Simulation summary

* OsO$_2$ (space group I4/m), compare: structure: RPBE against the same structure RPBE energy above the lower-energy polymorph in the attempt's report 60 meV atom⁻¹